Computed values

orthorhombic ordered Ba0.5Sr0.5ZrO3 (Amm2, orthorhombic), uniaxial strain ε = -1.2% along [001] by LDA => reciprocal of the direction-averaged inverse hole effective mass 1.229 m0
tetragonal ordered AlAs0.25Sb0.75 (I-42m, tetragonal), +2.4% (001) biaxial strain, out-of-plane dimension fixed by SCAN => reciprocal of the direction-averaged inverse hole effective mass 0.179 m0, strain energy per atom 12.80 meV atom⁻¹, average of the two in-plane principal stresses (tension taken as positive) 2.976 GPa
tetragonal K3NbO8 (I-42m, tetragonal) by PBEsol (remark: doubtful) => reciprocal of the direction-averaged inverse hole effective mass 3.592 m0
rhombohedral ZnCdGaSc3O8 (R3m, rhombohedral) by AM05 (remark: doubtful) => reciprocal of the direction-averaged inverse hole effective mass 1.629 m0
tetragonal K2CdF2Cl2 (P4/mmm, tetragonal) by rev-vdW-DF2 => reciprocal of the direction-averaged inverse hole effective mass 1.158 m0
rhombohedral ordered Ga0.5Al1.5O3 (R3, rhombohedral) by PBE => reciprocal of the direction-averaged inverse hole effective mass 1.786 m0
W3MoSe8 (P-6m2) by r²SCAN => reciprocal of the direction-averaged inverse hole effective mass 0.897 m0
monoclinic Y2GeSiO7 (Cm, monoclinic) by PBEsol => reciprocal of the direction-averaged inverse hole effective mass 2.857 m0